Simulation summary

HoOCl in P4/nmm, no. 129
functional: DFT-r2SCAN
nearest-neighbour Ho–O distance: 2.22 Å
nearest-neighbour Ho–Cl distance: 3.04 Å

LiTl₃Mo₂O₈ in P6₃mc, no. 186
functional: DFT-r2SCAN
refractive index n⊥ for polarisation normal to c: 1.996
n (E ∥ c): 1.972